Computed values

- tetragonal ordered InAs<sub>0.8</sub>Sb<sub>0.2</sub> [No. 82]: HSE06 mean electron effective mass 0.02 electron masses
- rhombohedral W<sub>2</sub>Si<sub>3</sub>C<sub>5</sub> [No. 160]: PBEsol formation energy 0.11 eV per atom